Simulation summary

amorphous InGaZnO4 (cooled at 270 K/ps), O atom (bonded to 2 In and 2 Zn at 2.04 to 2.37 Å), defect-free, quenched sample 4 by r²SCAN with semicore states (remark: such values missed their lab check; a learned potential made the glass) => ¹⁷O QCC (C_Q) 2.16 MHz
amorphous oxide with a metal composition of In:Ga:Zn = 2:1:1, O atom (bonded to 1 In, 1 Ga and 2 Zn; 3.16 Å from the defect) at an O vacancy holding one H (charge -1; as H on metal; the missing O was bonded to 1 In and 2 Ga; nearest metals Ga at 1.9 Å, In at 2.0 Å, Ga at 2.7 Å, Zn at 3.1 Å and Zn at 3.3 Å) by LAK on r²SCAN geometries (remark: such values missed their lab check; a learned potential made the glass; it may ionize in a larger cell; metals trap two of the electrons, and in HSE06 such forms are almost never as stable as charge +1) => ¹⁷O QCC (C_Q) 1.92 MHz
amorphous oxide with a metal composition of In:Ga:Zn = 3:1:1, O atom (bonded to 2 In and 1 Ga; to 3 In and 1 Ga without the defect; 2.03 Å from the defect) at an O vacancy (charge +2; the missing O was bonded to 2 In and 1 Ga; nearest metals Ga at 1.9 Å, In at 2.2 Å, In at 2.2 Å, In at 3.4 Å and In at 3.8 Å) by DFT (r2SCAN) (remark: such values missed their lab check; a learned potential made the glass; includes a lasting rearrangement of the glass) => ¹⁷O QCC (C_Q) 4.48 MHz, electric field gradient asymmetry parameter 0.16
amorphous oxide with a metal composition of In:Ga:Zn = 10:1:1, O atom (bonded to 2 In and 1 Zn at 1.94 to 2.07 Å), defect-free, quenched sample 3 by HSE06 on r²SCAN geometries (remark: such values missed their lab check; a learned potential made the glass; the sign means little, as η is near 1) => ¹⁷O QCC (C_Q) 3.89 MHz